1. amorphous Ga-Zn-O with Ga:Zn = 1:1, Zn atom (bonded to 4 O; 3.07 Å from the defect) at an O vacancy holding one H (charge +1; as H on metal; the missing O was bonded to 1 Ga and 3 Zn; nearest metals Ga at 1.9 Å, Zn at 2.1 Å, Zn at 2.7 Å, Ga at 2.8 Å and Zn at 3.1 Å): r2SCAN (remark: not checked against measurements; a learned potential made the glass; without the cell's charged background, about 0.2 eV higher per unit of positive charge; with the core hole its sign may differ) Zn 1s binding energy shift in the initial-state approximation, relative to the Zn mean in the pristine film 0.15 eV, initial-state zinc 1s core-electron binding energy minus that of the same atom without the defect -0.10 eV